{"formula": "rock-salt zirconium monocarbide", "sg": "Fm-3m", "case": "+3% biaxial strain in the (001) plane, other dimensions held", "xc": "GGA-PBEsol", "remark": "without LO-TO splitting", "highest zone-center phonon [cm⁻¹]": 444, "experimental value": "unstrained ZrC (Fm-3m): zone-centre TO phonon 13 THz (zone-centre optical mode, TO and LO not distinguished)"}
{"formula": "Hf1 Pt2 Sn1", "sg": "Fm-3m", "xc": "GGA-PBEsol", "volume [Å³ per atom]": 17.7}